Computed values

optB88-vdW//r2SCAN+rVV10 predicts that the reaction Hf(NMe2)4 → C8H23HfN4* + H* (by C-H scission; Hf(NMe2)4 = tetrakis(dimethylamido)hafnium) at a full inhibitor layer of CF3COOH (bound by CF3COOH → C2OF3* + O* + ½ H2; 3.4 per nm²), less one molecule per cell, on clean W(110) (A = 1.48 nm² per cell) (remark: not checked against measurements; the adsorbed precursor is ionized, so this holds only at about one per cell) has an ETS − EIS, with the adsorbed state as initial state (IS) of 0.26 eV.
optB88-vdW//rev-vdW-DF2 gives CH3O-covered Si-terminated Mo5Si3(110) (in-plane cell area 1.01 nm²) (remark: not checked against measurements) a mean formation energy per adsorbate at 1.0 per nm², referenced to CH4(g), H2O(g) and H2(g) of -0.21 eV, a mean formation energy per adsorbate at 2.0 per nm², referenced to CH4(g), H2O(g) and H2(g) of -0.19 eV, a mean formation energy per adsorbate at 3.0 per nm², referenced to CH4(g), H2O(g) and H2(g) of -0.16 eV, a mean formation energy per adsorbate at 6.0 per nm², referenced to CH4(g), H2O(g) and H2(g) of -0.02 eV, a mean formation energy per adsorbate at 8.0 per nm², referenced to CH4(g), H2O(g) and H2(g) of 0.08 eV and a mean formation energy per adsorbate at 9.0 per nm², referenced to CH4(g), H2O(g) and H2(g) of 0.17 eV.
B3LYP-D4/C-PCM with 12 explicit outer waters predicts that [OsO4(H2O)](aq) (trigonal-bipyramidal coordination, total spin 0) (remark: a relaxation didn't converge) has a mean Os–oxo bond distance of 1.710 Å, a mean Os–O(water) bond distance of 2.496 Å, a number of hydrogen bonds donated to outer-sphere water molecules of 2 and a number of hydrogen bonds donated to the solute by outer-shell water molecules of 1.
DD-PBE0 on HSE06 geometries predicts that an O_i center in alpha-alumina (charge +1, spin 1/2, about C1 symmetry, nucleus: O with 4 Al at 1.85 to 2.06 Å, 2.2 Å from the atom with the most spin) has an isotropic ¹⁷O HFCC of -30.8 MHz, an anisotropic ¹⁷O hyperfine coupling constant b (A∥ = a + 2b) of -22.4 MHz, a ¹⁷O quadrupole coupling constant of 1.47 MHz and a local spin population from Voronoi analysis of 0.125 electrons.
HISS gives Fe on Si's site in alpha-quartz SiO2 (P3221) (net spin 5 μB at charge -1 and 4 μB at charge -2) (remark: such values missed their lab check) a Franck–Condon energy EFC in final charge state -1, from the ground-state geometry of initial charge state -2 of 1.29 eV, a Huang–Rhys factor in charge state -1, starting from the geometry of charge state -2 of 26, an effective mode energy in charge state -1, one-dimensional -1/-2 configuration coordinate of 41 meV, a Franck–Condon energy EFC in final charge state -2, from the ground-state geometry of initial charge state -1 of 1.23 eV, a Huang–Rhys factor in charge state -2, starting from the geometry of charge state -1 of 27 and an effective mode energy in charge state -2, one-dimensional -1/-2 configuration coordinate of 37 meV.
ωB97M-V//ωB97X-D3(BJ) predicts that electron-attachment-induced dissociation of gaseous VH into H⁻ and a neutral vanadium atom (remark: not checked against measurements; a ground state's spin is unsure) has a 0 K thermochemical limit for the reaction of 1.73 eV.
ωB97M-V/SMD//B3LYP-D4 with 12 explicit outer waters gives [Fe(H2O)6]^3+ + C2H4N4 <=> [Fe(C2H5N4)(OH)(H2O)4]^3+ + H2O (aqueous) (ligand, in any protonation state: 3-amino-1,2,4-triazole) (remark: this method missed its lab check; the method's mean absolute error on like measurements is 1.8 log units) a log10 of the complex formation constant at 25 °C of 1.0 and a ΔrG⦵(25 °C) of -5.8 kJ mol⁻¹.
r2SCAN meta-GGA predicts that wurtzite GaN with Yb on 16.7% of the cation sites (stress-free, one quasi-random Ga40Yb8N48 cell) (remark: not checked against measurements) has a longitudinal wave velocity along the c axis at constant electric displacement of 6.65 km s⁻¹.
transition-state theory on RPBE with r2SCAN+rVV10's prefactor predicts that an isolated Cu adatom on a pseudomorphic Ir monolayer on Ru(0001) (remark: not checked against measurements; the added element's arrangement is assumed) has an adatom hop rate per path along the easy diffusion direction at 25 °C of 2.8e+10 s⁻¹ and an adatom hop rate per path along the easy diffusion direction at 100 °C of 6.6e+10 s⁻¹.
r2SCAN meta-GGA predicts that a Sn_Si center in α-silicon nitride (Wyckoff position 6c, coordinated by 4 N at an average distance of 1.74 Å) (remark: this charge state isn't settled) has a nearest-neighbour Sn–N distance, charge state +1 of 1.94 Å and an off-center displacement of Sn (charge state +1) of 0.15 Å.
ωB97X-D3(BJ) gives an intermediate of the gas-phase ligand exchange Mo(CH2CHCH2)Cp(CO)2 + AlH3 → MoHCp(CO)2 + AlH2(CH2CHCH2) (singlet state, after bond formation but before bond cleavage) a Mo–C distance (bond broken in the reaction) of 2.30 Å, a Mayer bond order of the Mo–C bond broken in the reaction of 0.93, an Al–H distance (bond broken in the reaction) of 1.86 Å, a Mayer bond order of the Al–H bond broken in the reaction of 0.35, a Mo–H separation for the bond created by the reaction of 1.73 Å and a molybdenum-hydrogen bond order from Mayer analysis for the bond that the reaction forms of 0.58.
r2SCAN+rVV10//rev-vdW-DF2 predicts that the reaction SiH4* + Cl* → SiH3* + HCl* on Si-terminated MnP-type RhSi(011) (axes b < a < c) (remark: the same calculation in rev-vdW-DF2 missed its lab check) has an E_act vs. separately adsorbed reactants of 1.61 eV.
RPBE//rev-vdW-DF2 gives SiICH3 on Cu(111) (remark: the same calculation in rev-vdW-DF2 missed its lab check; some starts fell apart, so it may be short-lived) a formation energy relative to CH4(g), SiH4(g), HI(g) and H2(g) of 1.64 eV.
transition-state theory on ωB97M-V//r2SCAN+rVV10 gives the reaction Zn (adatom) + In (top layer) → Zn (top layer) + In (adatom) (an adatom's exchange into the top layer) on InP(110) clean surface (A = 1.47 nm² per surface cell) (remark: not checked against measurements) a log10 of the rate coefficient for crossing the barrier, in s⁻¹, at 400 °C of 3.1, a log10 of the rate coefficient for crossing the barrier, in s⁻¹, at 550 °C of 4.9 and a log10 of the rate coefficient for crossing the barrier, in s⁻¹, at 700 °C of 6.1.
r2SCAN-D4//ωB97X-D3(BJ) predicts that the reactant complex of the gas-phase abstraction Pt(MeCp)(CH3)3 + OH → Pt(MeCp)(CH2)(CH3)2 + H2O (in the doublet electronic state) (remark: not checked against measurements) has a relative enthalpy ΔH at 298 K (isolated reactants taken as zero) of -25.5 kJ mol⁻¹.
optB88-vdW//rev-vdW-DF2 predicts that the reaction Rh(acac)(CO)* → Rh(acac)* + CO* on Al/Rh-terminated RhAl(110) (acac: acetylacetonate) (remark: this method puts whole depositions too far uphill) has a ΔEr (each adsorbed species calculated separately) of 0.15 eV.
r2SCAN+rVV10 predicts that polar orthorhombic (Pca21) HfO2 with La on 6.25% of the cation sites and Mo on 3.12% of the cation sites (stress-free, one quasi-random Hf29La2MoO64 cell, uniform polarization reversal with oxygen crossing the cation planes, through Pbcm) (remark: not checked against measurements) has a polarization switching barrier of 150.6 meV per formula unit, an E_reversed − E_initial (dopants fixed in place) of 4.4 meV per formula unit and a Ps = ΔP/2 along the c axis of 68.0 μC cm⁻².
PBE0-D3(BJ)/SMD//B3LYP-D4 with no outer waters predicts that the aqueous conversion of [ScF2(H2O)4]⁺ (octahedral, singlet) to [ScF2(H2O)5]⁺ (pentagonal bipyramidal, singlet) (balanced by liquid water) (remark: not checked against measurements) has a ΔG° at 25 °C of 23.8 kJ mol⁻¹.
r2SCAN-D4//ωB97X-D3(BJ) gives gaseous Hf(NH2)(NMe2) (name: amido(dimethylamido)hafnium) (remark: not checked against measurements; more diffuse functions might bind the anion more) an AEA of 0.38 eV and an anion vertical electron detachment energy (VEDE) of 0.52 eV.
RPBE on r2SCAN geometries predicts that vacancy-mediated palladium diffusion in CuAl2 (copper dialuminide) (I4/mcm, No. 140) (substitutional on the Al site, paired with V_Al) (remark: not checked against measurements) has a binding energy of the solute–vacancy pair (positive values mean binding) of 0.14 eV.
ωB97X-D3(BJ) predicts that gaseous Ni(MeCp)⁻ (triplet, anion of: (methylcyclopentadienyl)nickel) (remark: a ground state's spin is unsure) has a length of the shortest bond between central Ni and ligand C of 2.262 Å and a maximum Ni–C distance (central atom to ligand) of 2.289 Å.
rev-vdW-DF2 predicts that MoOCl4* + H* → MoOCl3* + HCl* on Si-terminated tetragonal MoSi2(112) (remark: this method missed its lab check; the surface itself rearranges; further bonds break past the saddle) has an E_act vs. separately adsorbed reactants of 2.03 eV.
HSE06 ΔSCF on r2SCAN geometries predicts that an O atom (neighbours In at 2.04 Å (which has 6 O), In at 2.14 Å (5 O), In at 2.15 Å (7 O); 3.4 Å from the defect) at an O vacancy (charge 0; the missing O was bonded to 1 In and 2 Ga; nearest metals Ga at 1.4 Å, Ga at 1.6 Å, In at 2.6 Å, In at 3.8 Å and In at 3.9 Å) in amorphous In-Ga oxide (In:Ga = 1:1) (remark: not checked against measurements; a learned potential made the glass) has an O 1s binding energy relative to the average for oxygen in the defect-free film of -0.64 eV.
HSE06-D3(BJ)//r2SCAN+rVV10 gives the etch step (*Si)GeF3 + H2O(g) → *SiH + GeF3(OH)(g) (H2O breaking the last Ge-Si back bond) on hydrogen-terminated silicon (111) with one Si-H bond per top-layer atom (simulation cell of 1.15 nm²) (remark: r2SCAN+rVV10 missed its lab check on barriers) an E(TS) − E(adsorbed reactants) of 2.38 eV, an energy of the transition state with respect to the infinitely separated reactants of 2.13 eV, a ΔE‡_rev (adsorbed products → TS) of 1.78 eV and a max(E_later − E_earlier) over all pairs of states on the reaction pathway, desorption included of 2.38 eV.
r2SCAN meta-GGA predicts that an Ru atom inserted into amorphous Hf2Si2O5N2 (charge state 0, averaged over the lowest-energy site in each cell) (remark: not checked against measurements; a learned potential made the glass) has a solution energy with respect to elemental bulk Ru of 2.74 eV and a solution energy (atomic Ru reference) of -3.53 eV.
ωB97M-V//PBE0-D3(BJ) gives gaseous MoOF4 (N2 bath gas at 100 Pa, reactant at 10 Pa) (remark: not checked against measurements) a log10 of the equilibrium monomer fraction at 100 °C, per formula unit of 0.0, a log10 of the equilibrium monomer fraction at 200 °C, per formula unit of 0.0, a log10 of the equilibrium monomer fraction at 300 °C, per formula unit of 0.0 and a log10 of the equilibrium monomer fraction at 400 °C, per formula unit of 0.0.
r2SCAN+rVV10 predicts that the reaction O-H* + Hf(MeCp)2Me(OMe) → O-Hf(MeCp)2(OMe)* + CH4 (Hf(MeCp)2Me(OMe) = methoxo(methyl)bis(methylcyclopentadienyl)hafnium) at a full inhibitor layer of butanethiol (bound by BuSH + OH* → C4H9S* + H2O; 3.3 per nm²) on amorphous HfO2 with 6.7×10¹⁴ OH/cm² (A = 1.19 nm² per cell) (remark: not checked against measurements; a surface atom is drawn up, over an unknown barrier; one patch of a glass that a learned potential made) has an adsorbed-product state energy with respect to the isolated reactants of -0.58 eV.
CCSD(T)//ωB97X-D3(BJ) predicts that the gas-phase dissociative ionization e⁻ + IrOCl2 → IrOCl⁺ + Cl + 2 e⁻ (remark: not checked against measurements; some of this molecule's thresholds have a large triples correction) has a 0 K thermochemical limit for the reaction of 12.91 eV.
HISS gives an O vacancy near the interface of SiO2 on the polar faces of GaN (0.7 Å into the amorphous SiO2 from interface 1, the Ga face, (0001), of GaN against SiO2, at a site bonded to 2 Ga + 1 Si) (remark: one site in one model; the same calculation in HSE06 missed its lab check) a spacing of the (q/q−1) and (q+1/q) charge transition levels, U_eff = ε(q/q−1) − ε(q+1/q), at q = +1 of -0.55 eV and a spacing of the (q/q−1) and (q+1/q) charge transition levels, U_eff = ε(q/q−1) − ε(q+1/q), at q = 0 of 1.91 eV.
HSE06 on r2SCAN geometries predicts that an Cu atom inserted into amorphous La2Hf2O7 (total charge +1, EF halfway between the band edges, sample mean over cells with the metal at each cell's lowest-energy site) (remark: not checked against measurements; a learned potential made the glass) has a solution energy (atomic Cu reference) of -2.39 eV.
rev-vdW-DF2 predicts that Ta(CH3O)5* on Si-terminated TaSi2(10-12) (remark: this method missed its lab check) has an adsorption energy (negative values indicate binding) of -1.74 eV and a ΔEf [Ta(s), CH4(g), H2O(g), H2(g) reference] of 0.27 eV.
HSE06 hybrid DFT predicts that interstitial H in non-crystalline Ga-Zn oxide of metal ratio Ga:Zn = 1:5 (structure 1, 150 atoms per cell, EF = EC, μ = ½E(H2)) (remark: a learned potential made the glass; the activation energy is too high, to judge by measurements) has a sum of the lowest formation energy and the long-range migration barrier, charge +1 of 0.55 eV.